First-principles data

With DFT (PBEsol), we obtain for the band of the O-H stretch of hydrogen-bonded OH bonded to Si (one mode per cell) at the reacting site after the step O-H* + O-HfBr3* → (O)2HfBr2* + HBr (earlier: HfBr4 binds at O-H and loses Br as HBr) on amorphous SiO2 with 4.1 OH per nm² (1.5 nm² cell) (remark: not checked against measurements; one small patch, and a learned potential made the glass; the product may have lower forms) an infrared intensity (per cell, field normal to the surface) of 1.9 km/mol.